An Ir-for-Ta substitution (Ir(Ta)) in rhombohedral Ba2BiTaO6 (on 1 of 4 sublattice sites) was studied in GGA-PBEsol, where its total magnetic moment per cell equals 2 μB and its maximum local spin moment equals 0.928 μB.
Within r²SCAN, a Sb-for-Se substitution (Sb(Se)) (site 1 of 3) in Ag3PSe4 (No. 31) (on 1 of 16 sublattice sites) is found to have a total magnetic moment per cell of 1 μB and a maximum local spin moment of 0.259 μB.
Within PET-OMAD-S (machine-learned potential), In5N4P (No. 160) is found to have a cell volume per atom of 17.2 A^3/atom.
Within r2SCAN+SOC, the (001) facet of LaO3 (No. 63) (8.3-Å-thick slab) is found to have an ionization potential (IP) of 4.45 eV.
Within HISS+SOC, the (11-20) facet of GaAl5 (No. 187) (7.1-Å-thick slab) is found to have a calculated VBM–CBM gap of 0.00 eV.
Within DFT-LDA, a neutral Al-on-As antisite in Ga2Al2P3As (Cmm2) (32-atom cell, from the pure elements) (remark: doubtful: it includes the strain energy of another functional's geometry) is found to have an E_form of 3.48 eV.
The (10-10) facet of Mg3Ir2RhIn3 (No. 189) (6.6-Å-thick slab) was studied in SCAN+rVV10 (remark: doubtful: it includes the strain energy of another functional's geometry), where its E_surf equals 1.64 J/m².
Within HSE12s+SOC, NbW2Mo3 (No. 65) is found to have a calculated VBM–CBM gap of 0.00 eV.
Within HSE, the (10-10) surface of AgAlO2 (P63/mmc) (12.5 Å film) is found to have an electron affinity (EA) of 3.39 eV.
Within WC, a neutral Sc vacancy defect (Vac(Sc)) (site 1 of 3) in Sc7P3 (No. 186) (in the scandium-rich limit, using a cell of 40 atoms) (remark: doubtful: it includes the strain energy of another functional's geometry) is found to have an E_form of 2.85 eV.
A C-for-O substitution (C(O)) (next to 4 La) in La2Zr2O7 (No. 227) (on 1 of 28 sublattice sites) was studied in r²SCAN, where its cell parameter a equals 10.84 Å, its average distance from the dopant site to its 4 nearest neighbors equals 2.406 Å and its relative change in volume per atom equals 0.761 %.
Within PET-MAD-S 1.6 (machine-learned potential), a neutral Te interstitial in Zn4SeTe3 (P-43m) (32-atom cell, from the pure elements) is found to have an E_form of 2.50 eV.
The (101) surface of Ti3RhPt2 (P4/mmm) (10.9 Å film) was studied in GGA-PBEsol, where its E_surf equals 2.48 J/m².
Neutral Mn on the Ge site (Mn(Ge)) in MnPt7Ge2Bi2 (No. 139) (24 atoms/cell) was studied in WC, where its DOS within ~0.4 eV of EF equals 0.586 states/eV per atom, its spin polarisation near the Fermi level equals 13.98 %, its total magnetic moment per cell equals 12.23 μB and its maximum local spin moment equals 4.106 μB.
The (110) surface of Ta2VFe (Fm-3m) (6.5 Å film) was studied in MS0, where its DOS within ~0.2 eV of EF equals 1.055 states/eV per atom.
Within optB88-vdW, YRh2NiB (No. 10) is found to have a DOS within ~0.4 eV of EF of 0.154 states/eV per atom.